Computed values

At the r2SCAN with semicore states level, a Zn atom (bonded to 4 O at 1.92 to 2.01 Å) in amorphous InGaZnO4 of low density (4.75 g/cm³) (defect-free, quenched sample 8) (remark: such values missed their lab check; a learned potential made the glass) shows a ⁶⁷Zn quadrupole coupling C_Q (eQV_zz/h) of 34.4 MHz.